First-principles data

Y5IrCu4 [P4/mmm], 193Ir Mössbauer spectrum / r2SCAN / Ir isomer shift relative to Ir metal 1.64 mm/s
Ba6IrO2 [C2/c, #15], Ir-193 Mossbauer data / r2SCAN+rVV10 / Ir isomer shift relative to Ir metal 2.85 mm/s